Calculated properties

## TcP3 (space group Pnma), p-type conduction
r²SCAN + SOC results
remark: The undoped crystal's own electrons and holes change the coefficient by 10 μV/K or more up to 10¹⁹ per cm³ at 600 K and up to 10²⁰ at 900 K, and the second set's often at heavier doping and lower temperature too. Those values, of which some even have their sign reversed, hang on the gap, and on giving electrons and holes the same relaxation time. r2SCAN usually makes a gap too narrow. HSE06 gives these bands a gap of 0.90 eV
thermopower at 600 K for a doping level of 1e+18 cm⁻³: 77 uV/K
thermopower at 600 K for a doping level of 1e+19 cm⁻³: 393 uV/K
thermopower at 600 K for a doping level of 1e+20 cm⁻³: 262 uV/K
thermopower at 600 K for a doping level of 1e+21 cm⁻³: 112 uV/K